At the HSE06 on r2SCAN geometries level, an H atom (neighbours In at 1.79 Å (which has 5 O), Ga at 2.14 Å (5 O); nearest O at 2.45 and 2.47 Å) at interstitial H (charge -1; as H on metal; nearest metals In at 1.8 Å, Ga at 2.1 Å, Ga at 2.6 Å, Ga at 2.8 Å and Ga at 2.8 Å) in amorphous InGaZnO4 quenched at 3 K/ps (remark: such values missed their lab check, which had only other elements; a learned potential made the glass; usually not the lowest form at this charge; includes a lasting rearrangement of the glass) shows a ²H quadrupole coupling constant C_Q of 0.060 MHz and an electric field gradient asymmetry parameter of 0.04.
At the r2SCAN + a Boltzmann size-effect model level, LuPd2Si2 (I4/mmm) ((111) top surface, current along [1-10], single crystal with fully diffuse surfaces) (remark: not checked against measurements; its bulk resistivity comes from a calculation that missed its lab check) shows an electrical resistivity at T = 295 K for a square cross-section interconnect line with 5 nm width of 48.3 micro-ohm cm, an electrical resistivity at T = 295 K for a square cross-section interconnect line with 10 nm width of 35.9 micro-ohm cm and an electrical resistivity at T = 295 K for a square cross-section interconnect line with 20 nm width of 29.0 micro-ohm cm.
At the r2SCAN meta-GGA level, the Σ5 (310)[001] symmetric tilt coincidence-site-lattice boundary in CsCl-type RuAl with Cu occupying the Al site (one solute atom per 0.84 nm²) (remark: not checked against measurements) shows an E_seg at the most stable segregation site, relative to a substitutional site in bulk RuAl (negative if bound) of -0.83 eV.
At the r2SCAN meta-GGA level, Heusler ScNi2In (remark: not checked against measurements) shows an electron-phonon coupling constant λ of 0.340, an electron–phonon transport coupling parameter of 0.382 and an ωln (log-averaged phonon frequency) of 13.1 meV.
According to LAK on r2SCAN geometries, an O atom (bonded to 1 Ga and 2 Zn; to 2 Ga and 2 Zn without the defect; 3.69 Å from the defect) at interstitial H (charge +1; as a hydroxyl; nearest metals In at 2.5 Å, Zn at 2.5 Å, Zn at 2.5 Å, Ga at 2.7 Å and Ga at 3.0 Å) in a-InGaZnO (In:Ga:Zn = 3:1:2) (remark: such values missed their lab check; a learned potential made the glass) has a ¹⁷O C_Q of -3.32 MHz.
At the r2SCAN meta-GGA level, slip by 1/3[1-100] on the (0001) plane in SiC (No. 186) (6H polytype, in the glide set, under 2% compressive biaxial strain in the plane) shows a Burgers vector magnitude of the slip of 1.742 Å.
According to r2SCAN+rVV10, a gain peak (mostly the antisymmetric C-H stretch of CH3 bonded to Si) in the infrared difference spectrum (after less before, reacting groups only, field normal to the surface, 20 cm-1 line width) of the step O-H* + SiMe3Cl → O-SiMe2Cl* + CH4 on a-SiO2 surface at a coverage of 4.1 OH/nm² (1.5 nm² cell) (remark: such values missed their lab check in r2SCAN+rVV10; one small patch, and a learned potential made the glass; the product may have lower forms) has a harmonic normal-mode frequency of 3116 cm^-1.
At the r2SCAN with HSE06 band edges + a hydrogenic model with r2SCAN's band mass level, La on Zn's site in zinc-blende ZnSe (F-43m) (remark: less sure for a partly filled d or f shell; the host's gap may be too narrow; this method missed its lab check) shows an E(+/0) - E_VBM of 2.40 eV and an E_CBM - E(+/0) of 0.02 eV.
According to a collision-limit estimate on PBE0-D3(BJ), the gas-phase reaction [AlH2(SH)]2 → 2 AlH2(SH) (remark: not checked against measurements) has a log10 of the upper-bound first-order rate constant (s⁻¹) in the high-pressure limit at 200 °C of 0.6, a log10 of the upper-bound first-order rate constant (s⁻¹) in the high-pressure limit at 300 °C of 3.8 and a log10 of the upper-bound first-order rate constant (s⁻¹) in the high-pressure limit at 400 °C of 6.0.
According to ωB97M-V//ωB97X-D3(BJ), gaseous Mo(NtBu)2(NMe2) (name: bis(tert-butylimido)(dimethylamido)molybdenum) has a change in cation energy upon geometry optimization from the neutral structure of -0.49 eV and an anion energy change on optimisation from the neutral molecule's geometry of -0.16 eV.
At the ωB97M(2) with measured sublimation enthalpies and rev-vdW-DF2's formation energy of the solid level, the overall reaction NbCl5(g) + (9/2) SiH3CH3(g) = NbSi2(s) + (5/2) SiCl2(g) + (27/4) H2(g) + (9/2) CH3(g) (remark: the same calculation in ωB97M-V missed its lab check) shows a 298 K reaction enthalpy of 10.11 eV.
At the r2SCAN meta-GGA level, tetragonal P42/nmc Hf0.5Zr0.5O2 co-doped with Al on 3.12% of cation sites and F on 1.56% of anion sites (stress-free, one quasi-random Zr16Hf15AlO63F cell) (remark: not checked against measurements; the tetragonal cell is distorted, and is tetragonal only on average) shows an orientationally averaged ε∞ of 4.78.
According to r2SCAN on HSE06 geometries, C on Si's site in beta-Si3N4 (P63/m) (charge +1, spin 1/2, about Cs symmetry, nucleus: N with 2 Si at 1.72 to 1.73 Å, with the most spin) has a CQ(¹⁴N) of 4.83 MHz and a local spin population from Voronoi analysis of 0.756 electrons.
According to harmonic transition-state theory on r2SCAN+rVV10//rev-vdW-DF2, the reaction SiIN(CH3)2* → SiN(CH3)2* + I* on Si-terminated ZrSi2(021) (axes c < a < b) (remark: the same calculation in rev-vdW-DF2 missed its lab check on barriers) has a log10 of the forward rate constant in s⁻¹ at 200 °C of 10.0, a log10 of the forward rate constant in s⁻¹ at 300 °C of 10.4, a log10 of the forward rate constant in s⁻¹ at 400 °C of 10.7 and a log₁₀(k_−1/s⁻¹), reverse step, per site with θ = 1 for each reacting adsorbate, T = 300 °C of 1.7.
According to DFT-LDA, Lu-substituted wurtzite Ga0.75Sc0.25N (4.17% cation-site substitution) (stress-free, one quasi-random Ga34Sc12Lu2N48 cell) (remark: not checked against measurements) has a static dielectric tensor component ε11 = ε22 at constant strain (3 ∥ c) of 10.80 and a static relative permittivity εr along c at constant strain of 13.21.
According to RPBE//rev-vdW-DF2, CHC-covered Si-terminated TaSi2(10-12) (1.53 nm² cell) (remark: not checked against measurements) has a mean reaction energy per adsorbate for forming the adlayer from CH4(g) and H2(g), at 0.7 nm⁻² of 2.82 eV, a mean reaction energy per adsorbate for forming the adlayer from CH4(g) and H2(g), at 2.6 nm⁻² of 2.97 eV, a mean reaction energy per adsorbate for forming the adlayer from CH4(g) and H2(g), at 3.9 nm⁻² of 2.98 eV and a mean reaction energy per adsorbate for forming the adlayer from CH4(g) and H2(g), at 4.6 nm⁻² of 3.18 eV.
At the ωB97M-V/SMD//B3LYP-D4 level, SiH3–GeH3 + H2O (aqueous Si–Ge cleavage, SiGe cluster model) (3 further explicit waters, in pure water, direct path with no adduct) (remark: this method missed its lab check) shows a ΔE_elec of the reactant complex vs. separated reactants of -17.0 kJ/mol, an electronic energy of the first transition state relative to the separated reactants (Si-O forms, Si-Ge breaks and 2 H transfers) of 75.7 kJ/mol, an electronic energy of the intermediate (bond cleaved, new group on the center) relative to the separated reactants of 55.0 kJ/mol, an electronic energy of TS2 (2 H transfers) relative to the separated reactants of 72.6 kJ/mol and an electronic energy change from the isolated reactants to the product complex of -72.4 kJ/mol.
At the PBE0-D3(BJ)/SMD//B3LYP-D4 level, the rupture of the Ge–H bond in GeH(GeH3)2-H (a cluster representing germanium) on reaction with HF2⁻ in aqueous medium (6 further explicit waters, etchant at 1 mol/L, direct path with no adduct) (remark: this method missed its lab check; ωB97M-V's barriers for Ge and SiGe are far above those from measured etch rates) shows an activation free energy at 25 °C (largest rise from the reactants or any earlier minimum) of 132.1 kJ/mol and a log10 of the per-bond transition state theory rate in s⁻¹ at 25 °C in 1 M etchant of -10.3.
According to RPBE ΔSCF on r2SCAN+rVV10 geometries, a surface Al atom (bonded to 6 Ni and 2 Al, and to F and C of the adsorbate; 0.5 Å above the adsorbate-free surface's top heavy atom) beside reacted CF (split into C (on Al and Ni) and F (on Al)) on clean (110) surface of NiAl (coverage 1.08 per nm²) (remark: its lab check passed, but had no case like this; other products may be lower) has an Al 2p3/2 core-level shift with respect to the substrate line of 0.39 eV.
At the B2GP-PLYP-D3(BJ)//ωB97X-D3(BJ) level, gaseous RuCl3(OH)⁺ (doublet, cation of: trichloro(hydroxo)ruthenium) shows an electronic energy of the S = 3/2 state relative to the S = 1/2 state of 0.36 eV.
According to r2SCAN+rVV10, the reaction Si-Si + HF → Si-F + H-Si of one molecule with one Si-Si bond in Si40O70 model of amorphous SiOₓ with x = 1.75 (at one 2.38 Å bond picked as typical, with the attacked Si bonded to 3 O and 1 Si, and the leaving Si to 3 O and 1 Si at angles of 109°, 110° and 117° to the bond) (remark: this method missed its lab check on reaction energies; the glass is a bond-switching model) has an energy of reaction from the separated gas molecule and glass, negative when energetically favored of -1.16 eV.
At the scalar-relativistic CCSD(T) level, an isolated pair of neutral P and Co atoms (lowest electronic state found, spin-unrestricted) (remark: less sure, as one determinant describes the pair poorly; unlike r2SCAN's) shows a 2M_S at R = 1.8 Å of 2.
According to scalar-relativistic PBE0, an isolated neutral Na–Sb atom pair (lowest electronic state found, classical scattering by the repulsive part of the potential, by centre-of-mass energy) (remark: not checked against measurements) has a momentum transfer cross-section σmt at a collision energy of 100 eV of 3.63 Å², a momentum transfer cross-section σmt at a collision energy of 300 eV of 2.19 Å², a momentum transfer cross-section σmt at a collision energy of 1000 eV of 1.07 Å² and a momentum transfer cross-section σmt at a collision energy of 3000 eV of 0.507 Å².
According to ωB97M-V/C-PCM//B3LYP-D4, the nucleophilic cleavage by F⁻ of the Si–N bond in the Si(NH2)3-NHSi(OH)3 cluster model of Si3N4 in aqueous media (3 further explicit waters, etchant at 1 mol/L, associative path) (remark: this method missed its lab check; ωB97M-V's Si-N barriers are far below those from measured etch rates) has an activation free energy at 25 °C (largest rise from the reactants or any earlier minimum) of 54.0 kJ/mol and a log10 of the per-bond transition state theory rate in s⁻¹ at 25 °C in 1 M etchant of 3.3.
According to HSE06 ΔSCF on r2SCAN geometries, an O atom (neighbours Zn at 1.98 Å (which has 4 O), In at 2.12 Å (5 O), In at 2.13 Å (5 O), In at 2.31 Å (6 O)) in amorphous In-Zn mixed oxide with a molar In-to-Zn ratio of 1:3 (defect-free, quenched sample 2) (remark: not checked against measurements; a learned potential made the glass) has an oxygen 1s core-level binding energy minus its mean value in the film without defects of -0.31 eV.
According to LAK, a V_O defect in the Ti3AlC(001)–m-HfO2(001)–Ti3AlC(001) sandwich (2.0 Å from the electrode's outer plane at interface 2, at a site bonded to 1 Al + 2 Hf, 7.5×10¹³ per cm²) (remark: one site in one model; only its sign was checked against measurements) has an electron Schottky barrier shift (positive if the effective work function rises) of 0.09 eV.
At the RPBE//rev-vdW-DF2 level, the reaction Ti(N(CH3)2)3(Cp)* → Ti(CH3NCH2)(N(CH3)2)2(Cp)* + H* on Al-terminated γ-TiAl(110) (remark: the reactant is unbound in this method, so this means little) shows an Ea from the adsorbed reactant of 1.47 eV.
According to r2SCAN on HSE06 geometries, a nitrogen interstitial in hexagonal GaN (charge +1, spin 1, about Cs symmetry, nucleus: Ga with 4 N at 1.90 to 1.96 Å, 1.96 Å from the atom with the most spin) (remark: the isotropic part lacks core polarization; in a test radical the isotropic part was over 25% off the all-electron value) has an isotropic hyperfine parameter a(⁶⁹Ga) of 60.3 MHz and a b(⁶⁹Ga) (axial hf term, A∥ = a + 2b) of 11.6 MHz.
According to ωB97M-V//r2SCAN+rVV10, the etch step (*Si)2(*SiH)SnF + HF(g) + H2O(g) → (*Si)(*SiH)SnF2 + *SiH + H2O(g) (HF breaking the Sn-Si back bond, with H2O as the proton's relay; Sn in place of the reacting Si atom) on Si(100)-(2×1) slab fully H-capped at the dimers, one H per dimer atom (1.18 nm² cell) (remark: not checked against measurements) has a combined adsorption energy of the two reactant molecules before reaction (negative = exothermic) of -1.07 eV, a ΔEr from isolated reactants to desorbed products of -0.03 eV, a final-state energy before desorption, relative to the separated reactants of -0.58 eV and a desorption energy of the product molecule of 0.55 eV.
According to r2SCAN meta-GGA, an O atom (bonded to 4 In; 3.70 Å from the defect) at an O vacancy (charge 0; the missing O was bonded to 3 In and 1 Zn; nearest metals Zn at 1.9 Å, In at 2.1 Å, In at 2.2 Å, In at 2.7 Å and Zn at 3.3 Å) in amorphous In-Zn mixed oxide with a molar In-to-Zn ratio of 1:1 (remark: not checked against measurements; a learned potential made the glass; the structure isn't a minimum in HSE06; it may ionize in a larger cell; with the core hole its sign may differ) has an O 1s binding energy shift in the initial-state approximation, relative to the O mean in the pristine film of -0.06 eV and a defect-induced initial-state shift in the O 1s binding energy of the same atom of 0.03 eV.
At the r2SCAN on r2SCAN+rVV10 geometries level, a surface Mo atom (bonded to 10 Mo, and to As of the adsorbate; 0.1 Å above the adsorbate-free surface's top heavy atom) beside intact adsorbed AsH3 on bare Mo(110) surface (coverage 0.89 per nm²) (remark: at best metastable, as a reacted form is lower) shows a Mo Bader charge (ground state) of 0.04 e and a Mo Bader charge (core-hole state, incl. hole charge) of -0.42 e.
According to r2SCAN+rVV10, AlN (wurtzite), Ca content 8.33% and Hf content 8.33% of cation sites ((0001) film at +3% biaxial strain, one quasi-random Al40Ca4Hf4N48 cell) (remark: not checked against measurements) has a static dielectric tensor component ε11 = ε22 at constant strain (3 ∥ c) of 9.31 and a static relative permittivity εr along c at constant strain of 12.03.